Computed values

Q: What does GGA-PBE give for the (001) surface of Ag2Ni3Sn2 in C2/m (10.0 Å film)?
A: The mean density of states in a window of roughly ±0.2 eV centred on E_F is 0.643 states/eV per atom.

Q: What does GGA-PBEsol give for NiB in Cmcm?
A: The mean density of states in a window of roughly ±0.2 eV centred on E_F is 0.303 states/eV per atom and the Fermi velocity averaged over the Fermi surface is 4.319 10⁵ m/s.

Task: estimate the r²SCAN result for Zr₅C₂N₃(100) surface in C2/m (film 14.6 angstroms in thickness).
Answer: mean density of states in a window of roughly ±0.2 eV centred on E_F 0.237 states/eV per atom

Task: estimate the LDA result for HfTi2 in C2/m.
Answer: mean density of states in a window of roughly ±0.2 eV centred on E_F 1.133 states/eV per atom

Q: What does r2SCAN+SOC give for Ag₂La in Imma?
A: The mean density of states in a window of roughly ±0.2 eV centred on E_F is 0.772 states/eV per atom.

Q: What does optB86b-vdW give for PaSO in F-43m?
A: The mean density of states in a window of roughly ±0.2 eV centred on E_F is 1.467 states/eV per atom and the Fermi velocity averaged over the Fermi surface is 1.333 10⁵ m/s.

Task: estimate the GGA-PBEsol result for Ni₂PtSi₆(112̄0) surface in P3̄m1 (film 5.9 angstroms in thickness).
Answer: mean density of states in a window of roughly ±0.2 eV centred on E_F 0.509 states/eV per atom

Task: estimate the GGA-PBE result for PtCo₂Fe(110) surface in Pmmm (film 8.4 angstroms in thickness).
Answer: mean density of states in a window of roughly ±0.2 eV centred on E_F 0.945 states/eV per atom, spin polarization near the Fermi level -60.08 % and maximum local spin moment 2.859 μB

Task: estimate the GGA-PBEsol result for ordered TiSi₀.₅Ge₀.₅(010) surface in P6̄m2 (film 5.2 angstroms in thickness).
Answer: mean density of states in a window of roughly ±0.2 eV centred on E_F 0.929 states/eV per atom

Q: What does GGA-PBE give for a slab model of the (010) surface of VNb (approx. thickness: 14 Å, orientation: {110} (parent cubic basis), substitution: W for outermost V)?
A: The mean density of states in a window of roughly ±0.2 eV centred on E_F is 1.257 states/eV per atom.

Task: estimate the r²SCAN result for Al₇Co in P2/m.
Answer: mean density of states in a window of roughly ±0.2 eV centred on E_F 0.434 states/eV per atom

Q: What does GGA-PBE give for PtCoGeSi(010) surface in Pmc2₁ (film 18.1 angstroms in thickness)?
A: The mean density of states in a window of roughly ±0.2 eV centred on E_F is 0.323 states/eV per atom.